Task: estimate the MACE-MPA-0 (machine-learned potential) result for SrZnS2O8 [P-3m1].
Answer: V/N 13.9 Å3/atom